Calculated properties

- InGa2Al2N5 (I-4m2): MS-B86bl computed band gap 1.49 eV
- hexagonal zirconium dialuminide (P6/mmm, No. 191), -4.5% uniaxial strain parallel to [1-100]: SCAN computed band gap 0.00 eV; vs observed: unstrained ZrAl2 (P63/mmc): band gap 0 eV (a metal, no gap)
- monoclinic magnesium metastannate (P21/m, No. 11): HSE06+D3(BJ) computed band gap 3.37 eV; vs observed: MgSnO3 (phase not stated): optical gap 3.38 eV (film, direct allowed, spray-deposited from 1:1 Mg:Sn solution, annealed at 500 C, Tauc plot)
- tetragonal ordered Mg0.5Zn0.5O (P4/nmm, No. 129): r²SCAN computed band gap 2.69 eV; vs observed: Mg0.5Zn0.5O (alloy): band gap 4.5 eV (film)
- monoclinic Ba4SbICl4 (Cm, No. 8), +0.5% uniaxial strain parallel to [010]: TPSSh computed band gap 2.29 eV
- rhombohedral ordered ZnS0.25Se0.5Te0.25 (R3m, No. 160): HISS+SOC computed band gap 1.40 eV
- monoclinic KRbLaBiSe4 (P2/m, No. 10): r2SCAN+D3(BJ)-ATM computed band gap 2.14 eV
- SrIrGe2 (R-3m), +1.5% biaxial strain in the (0001) plane: HSE12s computed band gap 0.00 eV
- cubic Sr6SnGeNF (F-43m, No. 216), at the lattice parameters of Sr6SnPbNF: SG4 computed band gap 0.00 eV
- trigonal ordered Sn0.25Ge1.75C (P3m1, No. 156), +1% uniaxial deformation along [11-20], cell otherwise fixed: LAK computed band gap 0.00 eV
- monoclinic Pb3Sn3Se2Te4 (C2/m, No. 12), -1.5% isotropic strain within the (010) plane: rVV10 (remark: doubtful: the gap is so narrow that the bands may be crossed or inverted) computed band gap 0.03 eV
- rhombohedral Ir6SnPb5 (R32, No. 155): r2SCAN+SOC computed band gap 0.00 eV
- rhombohedral SnZn4SSe4 (R3m, No. 160): GGA-PBEsol (remark: doubtful: the gap is so narrow that the bands may be crossed or inverted) computed band gap 0.13 eV
- CsKNaLiTe2 (Pmm2): HISS computed band gap 3.13 eV
- rhombohedral Pb2CdSnSe4 (R3m, No. 160), +0.8% uniaxial strain parallel to [0001]: HSE computed band gap 0.69 eV
- galena (PbS) (Fm-3m), -0.5% uniaxial strain along [110]: GGA-PBEsol (remark: doubtful: the gap is so narrow that the bands may be crossed or inverted) computed band gap 0.08 eV; vs observed: unstrained PbS (cubic, Fm-3m): band gap 0.41 eV (298 K)
- wurtzite magnesium telluride, -3% uniaxial strain parallel to [11-20]: HSE computed band gap 3.21 eV; vs observed: unstrained MgTe (β, wurtzite, P63mc): band gap 3.49 eV (direct)
- rhombohedral Hg7Se6Te (R3m, No. 160), external pressure of 1.5 GPa: GGA-PBEsol computed band gap 0.00 eV
- trigonal HfTaNb2C2 (P3m1, No. 156): r2SCAN+rVV10 computed band gap 0.00 eV
- rhombohedral Cd3Be2SSe4 (R3m, No. 160): HISS computed band gap 2.34 eV
- L12 Mn3Ge, -2% isotropic strain within the (001) plane: HSEsol computed band gap 0.00 eV; vs observed: unstrained Mn3Ge (phase not stated): band gap 0 eV (a metal, no gap)
- orthorhombic ordered AlP0.75Sb0.25 (Amm2, No. 38), -1.2% uniaxial strain parallel to [100]: TASK computed band gap 0.97 eV
- O1-NiO2 (P-3m1), +2.4% shear strain between [1-100] and [0001]: DSH computed band gap 3.21 eV
- CaInAlTe4 (P4/nbm): HSE computed band gap 1.21 eV